Calculated properties

Experimentally, Zr (α (hcp), P63/mmc) has a mean surface energy of 1.9 J/m². DFT (PBE) predicts that the α-zirconium(101̄0) surface [P6₃/mmc] (16.5 Å film) (remark: doubtful: it includes the strain energy of another functional's geometry) has a surface energy of 1.64 J/m².